DFT results

Ti2MoIr3Si3 [Amm2]
functional: r2SCAN
mean atomic volume: 14.4 A^3/atom

La4BiAs2Te [P2/m], point defect V_As^× (site 1 of 2), supercell size: 32 atoms
functional: HSE06
density of states within about 0.4 eV of the Fermi energy: 0.323 states/eV per atom

NaLi3Ti4Ir4Sn4 [P-43m]
functional: HSE06
formation energy per atom: -0.74 eV per atom

Mg3Se2Te [Cc], (010) surface, 19.4 Å film
functional: HISS
theoretical E_g: 3.72 eV

Cu2TiF6 [P-31m]
functional: MS1
mean atomic volume: 12.1 A^3/atom

Zr2WSi2 [P4/mbm]
functional: HSE06
density of states within about 0.4 eV of the Fermi energy: 0.276 states/eV per atom

Sr2Au3Ag (010) [Cm], 7.1 Å thin film
functional: r2SCAN
surface energy per unit area: 0.83 J/m²

Cu8In [Immm]
functional: r2SCAN
remark: doubtful: it includes the strain energy of another functional's geometry
formation energy per atom: 0.02 eV per atom

Sc3IrRh2Sn3 (10-10) [P-62m], 6.4 Å thin film
functional: r2SCAN
E_vac − E_F: 3.93 eV

Cs2TaBr3ClI2 [Fmm2]
functional: r2SCAN
calculated density: 4.715 g/cm3
mean NN distance: 2.876 Å
a-axis lattice constant: 10.99 Å
cell length b: 11.34 Å
unit cell dimension c: 11.03 Å
mean nearest-neighbour (NN) separation for chlorine: 2.382 Å

thortveitite (Sc2Si2O7) [C2/m]
functional: RS-DDH
theoretical largest E_g near the Fermi energy: 7.638 eV
theoretical occupied-unoccupied gap: 7.638 eV

Mg3Zr2Ga3 [Pmmm], point defect Cd_Mg (site 1 of 3), 1 out of 12
functional: r2SCAN
a-axis lattice constant: 4.043 Å
cell length b: 4.224 Å
unit cell dimension c: 8.710 Å
average distance from the impurity site to the 12 nearest atoms: 2.996 Å
per-atom volume change ΔV/V_0: -0.059 %

ordered Si0.125Ge0.875 [Cm]
functional: PET-OMat-S (machine-learned potential)
mean atomic volume: 23.4 A^3/atom

ordered Ta0.8Nb0.2 [I4/m], point defect Ta_Nb^×, 25-site supercell, μ_Nb at the Nb-rich limit
functional: r2SCAN
E_f: 0.02 eV

MgSc2O [R3m], (11-20) surface, 9.6 Å film
functional: MACE-MPA-0 (machine-learned potential)
surface energy per unit area: 1.12 J/m²

CoAu5In4 [Cm]
functional: PBEsol
a-axis lattice constant: 13.49 Å
cell length b: 4.391 Å
unit cell dimension c: 8.014 Å
calculated density: 12.73 g/cm3
mean NN distance: 2.675 Å
angle between the a and c axes of the conventional cell: 124.3 °